Simulation summary

## CrSb (space group P63/mmc), initial structure: wurtzite
PW91 results
D(E) averaged from about 0.4 eV below to about 0.4 eV above EF: 0.511 states/eV per atom
DOS spin polarization near EF: 74.40 %
maximum site-projected spin moment: 2.958 Bohr magnetons
lab value: CrSb (B8_1 (NiAs type), P63/mmc): ordered moment 2.7 μB (for Cr, given as 2S, below Neel point, neutron diffraction)

## W5Ge3Si7 (space group Fmm2)
AM05 results
D(E) averaged from about 0.4 eV below to about 0.4 eV above EF: 0.174 states/eV per atom

## TiVO4 (space group P-421m), -3% biaxial strain parallel to (100)
GGA-PBEsol results
D(E) averaged from about 0.4 eV below to about 0.4 eV above EF: 0.389 states/eV per atom
DOS spin polarization near EF: 76.29 %
maximum site-projected spin moment: 0.884 Bohr magnetons
mean in-plane stress (negative in compression): -8.842 GPa

## PtPdSi2 (space group Pmc21)
LDA results
D(E) averaged from about 0.4 eV below to about 0.4 eV above EF: 0.249 states/eV per atom
configurational energy (P21/m ordering taken as zero): 12.16 meV/atom

## Mo3SnS8 (space group Imm2)
LDA results
D(E) averaged from about 0.4 eV below to about 0.4 eV above EF: 0.225 states/eV per atom

## V2S5 (space group Pbam), P = 1.5 GPa
r²SCAN results
D(E) averaged from about 0.4 eV below to about 0.4 eV above EF: 0.524 states/eV per atom

## MoCoSi (space group Amm2), +1.5% [001] uniaxial strain
GGA-PBEsol results
D(E) averaged from about 0.4 eV below to about 0.4 eV above EF: 0.687 states/eV per atom
E(ε) − E(0): 3.015 meV/atom
uniaxial stress (tension positive): 5.410 GPa

## TaNbCo4 (space group R-3m), ISPIN = 1
LDA results
D(E) averaged from about 0.4 eV below to about 0.4 eV above EF: 1.483 states/eV per atom